Simulation summary

| crystal | space group | system | functional | remark | result | expt. |
|---|---|---|---|---|---|---|
| trigonal Ta2CN | P3m1, #156 | - | MACE-MPA-0 (machine-learned potential) | - | E_form -0.5 eV per atom | - |
| monoclinic CuPb2As3 | Cc, #9 | - | HSE06 | - | E_form 0.1 eV per atom | - |
| cubic sodium hexafluorotantalate (NaTaF6) | Fm-3m, #225 | - | B3PW91 | - | volume per atom 19 A^3/atom | - |
| orthorhombic niobium disilicide (NbSi2) | Cmcm, #63 | - | HSEsol | - | lowest zone-centre optic mode frequency (negative when imaginary) 111.7 cm-1 | - |
| ScZrNi2 | P4/mmm | - | r²SCAN | - | E_form -0.4 eV per atom | - |
| tetragonal SnGeO4 | I-4m2, #119 | -1% biaxial strain in the (001) plane | PBEsol | - | elastic strain energy 2.022 meV/atom; mean in-plane normal stress in the tension-positive convention -2.433 GPa | - |
| rhombohedral WSTe | R3m, #160 | +1% biaxial strain in the (0001) plane | r²SCAN+rVV10 | - | elastic strain energy 2.851 meV/atom; mean in-plane normal stress in the tension-positive convention 2.116 GPa | - |
| trigonal Hf3S3Se2Te | P3m1, #156 | +0.75% biaxial strain in the (0001) plane | r²SCAN+D3(BJ) | - | volume per atom 25 A^3/atom | - |
| orthorhombic MgLaNO | Pmc21, #26 | - | HSE06 | - | conduction-band effective mass 0.36 m0 | - |
| monoclinic Sn3PtS4Se2Te2 | Cm, #8 | - | LDA | - | hole effective mass (harmonic mean over directions) 0.504 m0 | - |
| TiAl2Si2 | P-3m1 | - | r²SCAN-L | - | electronic density of states near the Fermi level (within about 0.2 eV) 0.343 states/eV per atom | - |
| tetragonal Ag2Cu2TiTe4 | I-42m, #121 | -0.75% biaxial strain in the (001) plane | mBEEF | - | theoretical minimum direct band gap 1.232 eV | - |
| tetragonal Na2Li2SSe | P4mm, #99 | - | PBEsol | - | conduction-band effective mass 0.27 m0 | - |
| tetragonal RuSn2 | I4/mcm, #140 | - | WC | - | theoretical band-gap energy 0.0 eV | - |
| triclinic AgGaCl3Br | P1, #1 | -1% uniaxial strain along [100] | PBEsol | - | volume per atom 29 A^3/atom | - |
| rhombohedral LaCo2Si | R-3m, #166 | - | PBEsol+DMFT | - | theoretical band-gap energy 0.0 eV | - |
| cubic ZrMoZn4 | F-43m, #216 | - | r²SCAN | - | E_form -0.2 eV per atom | - |
| triclinic Ag4S3O3 | P1, #1 | +1% biaxial strain in the (100) plane | r²SCAN | - | maximum distance from Ag to its first-shell neighbors 2.356 angstrom; strain along the (100) plane normal -1.837 % | - |
| Rb2MgSiSe4 | I-42m | on the lattice of Rb2MgSiS4 | r²SCAN | without LO-TO splitting | maximum zone-center phonon frequency (no LO-TO splitting) 434 cm-1 | - |
| Hf2VC2 | R-3m | - | HSE06 | - | theoretical band-gap energy 0.0 eV | - |
| TiPd2Sb | P4/mmm | - | HSE06 | - | volume per atom 16 A^3/atom | - |
| tetragonal Sb4AlNAs4 | I-4, #82 | +0.5% uniaxial strain along [110] | r²SCAN | without LO-TO splitting | maximum zone-center phonon frequency (no LO-TO splitting) 390 cm-1 | - |
| Sn2Be2SSe3 | P3m1 | - | PET-OMAD-S (machine-learned potential) | - | E_form -0.5 eV per atom | - |
| orthorhombic LuCoC2 | Amm2, #38 | - | PBEsol | doubtful | average band velocity magnitude at EF 2.510 10⁵ m/s | - |
| cubic V6In2N | Fm-3m, #225 | - | PET-OMAD-S (machine-learned potential) | without LO-TO splitting | maximum zone-center phonon frequency (no LO-TO splitting) 530 cm-1 | - |
| β-Ti3Au | Pm-3n, #223 | - | MS-PBEl | - | theoretical band-gap energy 0.0 eV | band gap = 0 eV (A15, a metal, no gap) |
| orthorhombic Hf6TeSe3 | Amm2, #38 | +1.5% biaxial strain in the (001) plane, other dimensions held | r²SCAN+D3(BJ) | without LO-TO splitting | maximum zone-center phonon frequency (no LO-TO splitting) 202 cm-1 | - |
| trigonal Mg2Ga2Se3Te2 | P-3m1, #164 | - | r²SCAN+D3(BJ) | - | conduction-band effective mass 0.28 m0 | - |
| Ga3AlPBi2As | Pmm2 | - | r²SCAN | - | mixing energy relative to Ga3AlPAs3 and Ga3AlPBi3 in the Pmm2 structure 58.16 meV/atom | - |
| cubic sodium tetrathiotantalate (Na3TaS4) | P-43m, #215 | - | SOGGA | - | volume per atom 40 A^3/atom | - |
| tetragonal Pt2CuAl | P4mm, #99 | - | PET-MAD-S 1.6 (machine-learned potential) | without LO-TO splitting | maximum zone-center phonon frequency (no LO-TO splitting) 296 cm-1 | - |
| monoclinic GaSc3N4 | C2/m, #12 | - | r²SCAN | - | E_form -1.6 eV per atom | - |